Simulation summary

Calculations on an In atom (neighbours O at 2.07, 2.13, 2.17, 2.29 and 2.31 Å; H at 1.87 Å; nearest metal Zn at 3.22 Å; 1.87 Å from the defect) at an O vacancy holding two H (charge 0; as two H on metals; the missing O was bonded to 4 In; nearest metals In at 1.9 Å, In at 2.1 Å, In at 2.4 Å, In at 2.6 Å and In at 3.4 Å) in amorphous In-Zn-O with In:Zn = 2:1 with HSE06 ΔSCF on r²SCAN geometries (remark: not checked against measurements; a learned potential made the glass) yield a ΔEB(In 3d) with respect to the pristine-film In average of -0.46 eV.